Within GGA-PBEsol, the band of the skeletal bend at CH bonded to two C and Ir (mixed with the skeletal bend at Ir bonded to four C and O; the 3rd highest in wavenumber of 4 such; one mode per cell) at the reacting site after the step O-H* + Ir(MeCp)(chd) → O-Ir(chd)* + MeCpH (chd = 1,3-cyclohexadiene) on OH-terminated α-cristobalite SiO<sub>2</sub>(101) with 4.9 single Si-OH groups per nm² (simulation cell of 1.6 nm²) (remark: such values missed their lab check in r2SCAN+rVV10; the product may have lower forms) is found to have a harmonic wavenumber of 498 1/cm.